Calculated properties

Compound	Symmetry	Method	Lowest zone-centre optic mode frequency (negative when imaginary) [1/cm]
thallium lead fluoride TlPb₂F₅	I4/mmm	r2SCAN+rVV10	41.20